First-principles data

B₂Cu₂S₃Se in C2 by PBE-1/2 => lowest vertical gap relative to Eg with the PBE-1/2 self-energy correction 0.02 eV